LAK on r²SCAN geometries run on amorphous InGaZnO₄ (a-InGaZnO₄), Zn atom (bonded to 5 O; 3.07 Å from the defect) at interstitial H (charge +1; as a hydroxyl; nearest metals Zn at 2.3 Å, In at 2.5 Å, Zn at 2.6 Å, Ga at 2.6 Å and Zn at 2.8 Å) (remark: such values missed their lab check; a learned potential made the glass; the sign means little, as η is near 1) finished: quadrupole coupling C_Q of ⁶⁷Zn = -17.5 MHz